First-principles data

At the DFT-r2SCAN level, a neutral Ge interstitial in La2Al2Ge [Cmcm] (30-atom cell) shows a DOS within ~0.4 eV of E<sub>F</sub> of 0.547 states/eV per atom.
At the DFT-r2SCAN level, In substituting for Zn in La5Zn2Sn [I4/mcm] (1 in 8) shows a DOS within ~0.4 eV of E<sub>F</sub> of 1.089 states/eV per atom.
According to PBEsol+DMFT, Rb incorporated on the Ba sublattice (RbBa) in Ba<sub>2</sub>MnO<sub>4</sub> [I4/mmm] (1 in every 10 substituted) (remark: not the ground state) has a highest long-lived on-site d-electron moment in the paramagnetic (PM) phase of 2.821 Bohr magnetons and a largest instantaneous d-shell magnetic moment of 3.070 Bohr magnetons.
According to DFT-HSE06, the (10-10) surface of Cs4RbCuSb2 [R-3m] (9.1 Å film) has a valence band maximum below the vacuum level of 1.50 eV.
According to DFT-HSE06, NbCo2Al3 [P4/mmm] has a DOS within ~0.4 eV of E<sub>F</sub> of 0.335 states/eV per atom.
According to DFT-r2SCAN, Al substituting for Sn (next to 3 Ge and 1 Sn) in Sn3Ge3Si2 [Pm] (1 in 12) has a DOS within ~0.4 eV of E<sub>F</sub> of 0.136 states/eV per atom.
According to r2SCAN-L, the LiCaGaF<sub>6</sub> (11-20) surface [P312] (10.2 Å thick film) (remark: doubtful: it includes the strain energy of another functional's geometry) has a surface energy of 0.76 J/m2.
At the DFT-HSE06 level, potassium trifluorostannate(II) [R-3] shows a unit-cell parameter a of 6.755 Å and a unit cell dimension c of 15.57 Å.
According to HSE12s, the (110) surface of MgRuIn2 [Cmcm] (9.7 Å film) (remark: doubtful: it includes the strain energy of another functional's geometry) has a surface energy of 1.34 J/m2.
According to DFT-PBEsol, V4Ni2P3 [Amm2] has a DOS within ~0.2 eV of E<sub>F</sub> of 0.792 states/eV per atom, a G<sub>VRH</sub> of 108.7 GPa, an E<sub>VRH</sub> of 282.3 GPa, a VRH Poisson's ratio of 0.298, a longitudinal wave speed c<sub>L</sub> in a polycrystal of 7.590 km/s and a speed of sound (shear waves, polycrystal) of 4.070 km/s.
At the DFT-r2SCAN level, Pd5PtAl2 [I4/mmm] shows a DOS within ~0.4 eV of E<sub>F</sub> of 0.691 states/eV per atom, a G<sub>VRH</sub> of 62.76 GPa, an E<sub>VRH</sub> of 170.0 GPa, a VRH Poisson's ratio of 0.354, a longitudinal wave speed c<sub>L</sub> in a polycrystal of 4.998 km/s and a speed of sound (shear waves, polycrystal) of 2.375 km/s.
According to DFT-r2SCAN, the BaSrSbI (11-20) surface [R3m] (4.9 Å thick film) has an electron affinity of 1.98 eV.